Crystal & Symmetry & System & Method & Remark & Result & experiment \\
\hline
monoclinic Ag6 P2 S1 Te7 & Pm & - & hybrid DFT (HSE06) & - & mixing enthalpy with respect to Pmn21 Ag$_{3}$PS$_{4}$ and Pmn21 Ag$_{3}$PTe$_{4}$ 8.286 meV per atom & - \\
kutnahorite (CaMnC$_{2}$O$_{6}$) & - & bismuth replacing calcium, 1-in-4 replacement & DFT (r2SCAN) & - & cell parameter a 4.896 Å; cell length c 16.70 Å; mean distance between the dopant and its 6 nearest neighbours 2.525 Å; relative variation of the volume per atom 2.946 % & - \\
tetragonal Ag2 Ca1 Zn2 & I4/mmm & neutral silver monovacancy, 25-atom supercell, elemental reference states & PET-OMAD-S (machine-learned potential) & - & formation enthalpy 0.69 eV & - \\
Pb2Sn2Se3Te & Pmmm & Ga substituting for Sn, 1 in 8 & MS2 & doubtful: it includes the strain energy of another functional's geometry & substitutional energy 0.45 eV & - \\
trigonal Co3 Ir1 Ni2 & P3m1 & - & hybrid DFT (HSE06) & - & calculated bandgap 0.00 eV & - \\
monoclinic Ag2 In2 Se6 Si1 & Cc & titanium replacing indium (site 1 of 2), 1-in-8 replacement & DFT-PBEsol & doubtful: the moment doesn't fit the electron count, so bands are partly filled on this k-mesh & net spin magnetization integrated over the cell 0.889 Bohr magnetons; largest on-site spin moment 0.716 Bohr magnetons & - \\
tetragonal Fe4 Ga1 Ti5 & P4/mmm & (101) surface plane, t$_{film}$ = 11.5 Å & r²SCAN-L & - & electronic DOS in a window of about ±0.2 eV centered on the Fermi energy 0.665 states/eV per atom & - \\
ScHfN2 & R-3m & - & AM05 & - & electronic DOS in a window of about ±0.4 eV centered on the Fermi energy 0.214 states/eV per atom & - \\
cubic Rh1 Sc2 Zn1 & Fm$\bar{3}$m & (110) surface plane, t$_{film}$ = 11.5 Å & WC & - & WF 3.67 eV & - \\
tetragonal Fe1 Mn1 Ni3 Pd3 & P4mm & - & r²SCAN+rVV10 & - & electronic DOS in a window of about ±0.4 eV centered on the Fermi energy 0.558 states/eV per atom; spin polarization near E$_{F}$ -46.93 %; largest on-site spin moment 4.057 Bohr magnetons & - \\
orthorhombic Bi2 Fe4 O9 & Pbam & magnesium replacing bismuth, 1-in-4 replacement & HISS & not the ground state; doubtful & calculated largest gap near E$_{F}$ 1.735 eV & undoped Bi2 Fe4 O9 (Pbam): band gap 2.1 eV (approximate value) \\
orthorhombic Li1 O6 Sc1 Ti2 & Pmc2$_{1}$ & neutral lithium monovacancy, 40-atom supercell & DFT-PBEsol & - & net spin magnetization integrated over the cell 1 Bohr magnetons; largest on-site spin moment 0.322 Bohr magnetons & - \\
rhombohedral iridium trifluoride (IrF$_{3}$) & R$\bar{3}$c & (10$\bar{1}$0) surface plane, t$_{film}$ = 4.3 Å & DFT-PBEsol & doubtful & WF 7.11 eV & - \\
orthorhombic barium chromate (BaCrO$_{4}$) & Cmcm & (001) surface plane, t$_{film}$ = 7.9 Å & DFT (r2SCAN) & - & ionization potential (IP) 7.16 eV & - \\
monoclinic Bi1 O6 Pb2 Sc1 & P2$_{1}$/c & - & DFT (LDA) & - & hole conductivity effective mass (directional harmonic mean) 2.122 mₑ & - \\
Mg2Pd4In3 & P-3m1 & neutral In vacancy (14-fold site), 36-atom cell & DFT (r2SCAN) & - & electronic DOS in a window of about ±0.4 eV centered on the Fermi energy 0.352 states/eV per atom & - \\
CaAgF4 & I41/a & (101) surface, 9.9 Å film & DFT (r2SCAN) & doubtful: the cells may differ in a second way, such as a distortion that only some of them made, so their differences needn't come from the stated change & calculated bandgap 0.00 eV & - \\
monoclinic Cu8 Pt2 Rh1 & C2/m & (100) surface plane, t$_{film}$ = 12.7 Å & vdW-DF-C09 & - & electronic DOS in a window of about ±0.2 eV centered on the Fermi energy 0.505 states/eV per atom & - \\
MgSc2Sn2 & P4/mbm & neutral Sc-on-Sn antisite, 30-atom cell, from the pure elements & DFT (r2SCAN) & - & formation enthalpy 2.42 eV & - \\
orthorhombic CaZrO3 & Pnma & Cd substituting for Zr, 1 in 8 & DFT-PBEsol & doubtful & substitutional energy 10.61 eV & - \\
Mg2Au9Zn & P4/mmm & - & rev-vdW-DF2 & doubtful & electronic DOS in a window of about ±0.4 eV centered on the Fermi energy 0.296 states/eV per atom & - \\
BaMn2Bi2 & I4/mmm & (101) surface, 8.6 Å film & hybrid DFT (HSE06) & not the ground state & electronic DOS in a window of about ±0.2 eV centered on the Fermi energy 0.206 states/eV per atom; spin polarization near E$_{F}$ -14.15 %; largest on-site spin moment 4.461 Bohr magnetons & - \\
monoclinic Ba2 O2 Ru1 Se2 & C2/m & - & DFT (r2SCAN) & - & largest on-site spin moment 1.247 Bohr magnetons & - \\
monoclinic sulfur trioxide (SO$_{3}$) & P2$_{1}$/c & selenium replacing oxygen (site 2 of 3), 1-in-24 replacement & vdW-DF-cx & doubtful: it includes the strain energy of another functional's geometry & substitutional energy 3.08 eV & - \\
ilmenite-type calcium stannate & - & yttrium replacing calcium, 1-in-8 replacement & DFT (r2SCAN) & - & cell parameter a 5.544 Å; cell length c 15.21 Å; mean distance between the dopant and its 6 nearest neighbours 2.306 Å; relative variation of the volume per atom 0.912 % & - \\
triclinic Pd13 Sn2 & P$\bar{1}$ & (001) surface plane, t$_{film}$ = 15.4 Å & HSEsol & - & electronic DOS in a window of about ±0.2 eV centered on the Fermi energy 0.536 states/eV per atom & - \\
CdPbP2 & I-42d & - & MS-PBEl & - & volume per atom 27.5 A^3/atom & - \\
monoclinic Ag6 Au1 Zn2 & C2/m & - & r²SCAN+SOC & doubtful: it includes the strain energy of another functional's geometry & ΔH$_{f}$ -0.06 eV atom⁻¹ & - \\
monoclinic Al8 Mo3 & C2/m & zinc replacing aluminum (site 4 of 4), 1-in-24 replacement & DFT-PBEsol & - & substitutional energy 0.59 eV & - \\
Ti2NiAu & P4mm & (110) surface, 6.7 Å film & hybrid DFT (HSE06) & - & calculated bandgap 0.00 eV & - \\
orthorhombic cuprous chromite (CuCrO$_{2}$) & Cmcm & - & DFT (r2SCAN) & - & calculated largest gap near E$_{F}$ 1.932 eV; calculated energy gap between occupied and unoccupied states 1.932 eV & CuCrO2 (R-3m): band gap 3.2 eV \\
C40 chromium disilicide & - & copper replacing chromium, 1-in-9 replacement & vdW-DF-cx & - & calculated energy gap between occupied and unoccupied states 0.000 eV & - \\